formula  system  theory  remark  result
interstitial O in amorphous In-Ga-Zn oxide (In:Ga:Zn = 3:1:2)  at a site where it rests at charge 0 as a peroxide ion, with O bonded to Zn at 1.93 Å, In at 2.44 Å, and O bonded to In at 2.27 Å, In at 2.31 Å, In at 2.32 Å  r²SCAN  a learned potential made the glass; not checked against measurements, and a related check on crystals missed; a single hole may be bound too weakly; one site in one model; includes a lasting rearrangement of the glass; a lower form of another sort isn't counted; the holes would rather be in the valence band  effective correlation energy U -0.74 eV
boron interstitial close to the amorphous SiO2/amorphous InGaZnO4 interface  0.6 Å into the amorphous SiO2 from interface 2, bonded to 3 O at charge +3, bonded to 3 O at charge +1  r²SCAN  one site in one model; includes a wider rearrangement of the stack; the defect moves or rebonds away from this site; not converged with the cell's size; an unsure charge correction; the same calculation in HSE06 missed its lab check  effective correlation energy U (charge +2) -2.73 eV
Hf_Si defect near the orthorhombic Hf0.5Zr0.5O2(100)/amorphous SiO2 interface  2.1 Å into the amorphous SiO2 from interface 2, at a site bonded to 4 O  TASK  one site in one model; includes a wider rearrangement of the stack; involves a charge at which the stack's own anions bond to each other; not converged with the cell's size; its depth differs with its charge; the same calculation in HSE06 missed its lab check  effective correlation energy U (charge +3) -0.56 eV; effective correlation energy U (charge +2) 0.69 eV; effective correlation energy U (charge +1) -0.57 eV
one N atom replacing one O atom in amorphous In-Ga-Zn oxide (In:Ga:Zn atomic ratio 2:2:1)  at an O site originally bonded to Ga at 1.86 Å, Ga at 1.92 Å, In at 2.17 Å  DD-PBE0  a learned potential made the glass; not checked against measurements, and a related check on crystals missed; a single hole may be bound too weakly; one site in one model  effective correlation energy U -0.09 eV
oxygen vacancy near the interface of germanium (001) with Al2O3  0.6 Å into the amorphous Al2O3 from interface 2, the lower (001) face of Ge against Al2O3, at a site bonded to 1 Al + 2 Ge  r²SCAN  one site in one model; includes a wider rearrangement of the stack; not converged with the cell's size; the same calculation in HSE06 missed its lab check  effective correlation energy U (charge -1) -1.20 eV
C interstitial near the Al2O3/4H-SiC(0001) interface  0.5 Å into the amorphous Al2O3 from interface 2, the C face, (000-1), of 4H-SiC against Al2O3, bonded to 1 C + 3 Si at charge +2, bonded to 2 Al + 1 C + 1 Si at charge -4  TASK  one site in one model; includes a wider rearrangement of the stack; its depth differs with its charge; the same calculation in HSE06 missed its lab check  effective correlation energy U (charge +1) -0.69 eV
near-interface V_As in a pseudomorphic Al0.25Ga0.75As/GaAs(001) heterostructure  9.2 Å into the GaAs from interface 1, at a site bonded to 4 Ga  HSE06  one site in one model; this method missed its lab check  effective correlation energy U (charge +2) -0.32 eV; effective correlation energy U (charge +1) 0.98 eV; effective correlation energy U (charge 0) -0.15 eV
near-interface H interstitial at Al2O3 on Al0.25Ga0.75N(0001)  5.0 Å into the Al0.25Ga0.75N from interface 2, the N face, (000-1), of Al0.25Ga0.75N against Al2O3, bonded to 1 N at charge +1, bonded to 2 Al + 1 Ga at charge -1  HSE06  one site in one model; this method missed its lab check  effective correlation energy U (charge 0) -2.52 eV
O_i defect in amorphous Ga-Zn oxide, cation ratio Ga:Zn = 1:2  at a site where it rests at charge 0 as a peroxide ion, with O bonded to Ga at 1.94 Å, Ga at 1.94 Å, and O bonded to Zn at 2.05 Å, Zn at 2.06 Å  HSE06 (relaxed in HSE06)  a learned potential made the glass; not checked against measurements, and a related check on crystals missed; one site in one model; a lower form exists; includes a lasting rearrangement of the glass  effective correlation energy U -0.15 eV
interstitial O near the monoclinic HfO2(001)/amorphous SiO2 interface  5.5 Å into the amorphous SiO2 from interface 1, bonded to 1 O at charge +2, bonded to 2 Si at charge -2  HISS  one site in one model; includes a wider rearrangement of the stack; the defect moves or rebonds away from this site; not converged with the cell's size; its depth differs with its charge; the same calculation in HSE06 missed its lab check  effective correlation energy U (charge -1) -2.82 eV
Zr substituting for Al near the a-ZrO2/a-Al2O3 interface  1.0 Å into the amorphous Al2O3 from interface 1, at a site bonded to 5 O  TASK  one site in one model; not converged with the cell's size; the same calculation in HSE06 missed its lab check  effective correlation energy U (charge 0) -0.15 eV
In substituting for Hf near the a-HfO2/a-InGa3Zn2O8 interface  5.7 Å into the amorphous HfO2 from interface 2, at a site bonded to 7 O  r²SCAN  one site in one model; includes a wider rearrangement of the stack; involves a charge at which the stack's own anions bond to each other; not converged with the cell's size; the same calculation in HSE06 missed its lab check  effective correlation energy U (charge 0) -0.83 eV
an O vacancy near the interface of amorphous Al2O3 on ZnO(11-20)  3.8 Å into the ZnO from interface 1, at a site bonded to 4 Zn  TASK  one site in one model; the same calculation in HSE06 missed its lab check  effective correlation energy U (charge +1) -0.88 eV
O_i defect in amorphous In-Zn oxide, cation ratio In:Zn = 5:1  at a site where it rests at charge 0 as a peroxide ion, with O bonded to In at 2.26 Å, In at 2.33 Å, and O bonded to Zn at 2.06 Å, In at 2.29 Å, In at 2.36 Å  HSE06 (relaxed in HSE06)  a learned potential made the glass; not checked against measurements, and a related check on crystals missed; one site in one model; includes a lasting rearrangement of the glass; a lower form of another sort isn't counted  effective correlation energy U -0.87 eV
Si on C's site near the interface of SiO2 on 4H-SiC(1-100)  1.0 Å into the 4H-SiC from interface 2, at a site bonded to 4 Si  HSE06  one site in one model; its rebonding leaves an atom further out short of a bond; this method missed its lab check  effective correlation energy U (charge +1) 0.45 eV
oxygen interstitial close to the amorphous Al2O3/amorphous InGaZn4O7 interface  0.1 Å into the amorphous Al2O3 from interface 1, bonded to 2 O at charge +2, bonded to 2 Al + 3 Zn at charge -2  HISS  one site in one model; includes a wider rearrangement of the stack; the defect moves or rebonds away from this site; not converged with the cell's size; the same calculation in HSE06 missed its lab check  effective correlation energy U (charge -1) -0.67 eV
Ge vacancy near the SiO2/Si0.75Ge0.25(110) interface (Si0.75Ge0.25 strained to Si)  2.9 Å into the Si0.75Ge0.25 from interface 1, at a site bonded to 1 Ge + 3 Si  TASK  one site in one model; a nearby site is lower; a lower state of another sort isn't counted; not converged with the cell's size; the same calculation in HSE06 missed its lab check  effective correlation energy U (charge 0) 0.78 eV
oxygen interstitial close to the amorphous HfO2/amorphous InGaZn4O7 interface  4.0 Å into the amorphous InGaZn4O7 from interface 2, bonded to 1 O at charge +2, bonded to 4 Zn at charge -2  TASK  one site in one model; the same calculation in HSE06 missed its lab check  effective correlation energy U (charge -1) -0.11 eV
Si vacancy near the interface of a HfO2/SiO2 stack on Si(110)  2.8 Å into the Si from interface 1, the upper (110) face of Si against SiO2, at a site bonded to 4 Si  HSE06  one site in one model; includes a wider rearrangement of the stack; not converged with the cell's size; this method missed its lab check  effective correlation energy U (charge +1) -0.36 eV
P-vacancy defect near the interface of a pseudomorphically strained In0.5Ga0.5As epilayer on InP(001)  2.3 Å into the InP from interface 1, at a site bonded to 4 In  HISS  one site in one model; the same calculation in HSE06 missed its lab check  effective correlation energy U (charge +2) -0.38 eV; effective correlation energy U (charge +1) 1.13 eV; effective correlation energy U (charge 0) -0.13 eV
Al vacancy near the interface of SiO2 on polar Al0.25Ga0.75N surfaces  3.1 Å into the Al0.25Ga0.75N from interface 1, the metal face, (0001), of Al0.25Ga0.75N against SiO2, at a site bonded to 4 N  TASK  one site in one model; the defect moves or rebonds away from this site; not converged with the cell's size; an unsure charge correction; the same calculation in HSE06 missed its lab check  effective correlation energy U (charge +3) 1.59 eV
near-interface O interstitial at Al2O3 on GaN(0001)  0.0 Å into the GaN from interface 2, the N face, (000-1), of GaN against Al2O3, bonded to 3 Ga at charge +2, bonded to 3 Al at charge -2  TASK  one site in one model; not converged with the cell's size; its depth differs with its charge; the same calculation in HSE06 missed its lab check  effective correlation energy U (charge -1) -1.18 eV
Ga vacancy near the interface between Al2SiO5 and GaN(0001)  4.1 Å into the GaN from interface 2, the N face, (000-1), of GaN against Al2SiO5, at a site bonded to 4 N  r²SCAN  one site in one model; a nearby site is lower; a lower state of another sort isn't counted; the same calculation in HSE06 missed its lab check  effective correlation energy U (charge -2) 0.39 eV
interstitial O near the HfO2/Si(001) interface  0.6 Å into the Si from interface 2, the lower (001) face of Si against HfO2, bonded to 2 Si at charge 0, bonded to 1 Hf + 1 Si at charge -2  HSE06  one site in one model; includes a wider rearrangement of the stack; its rebonding leaves an atom further out short of a bond; the defect moves or rebonds away from this site; its depth differs with its charge; this method missed its lab check  effective correlation energy U (charge -1) -0.60 eV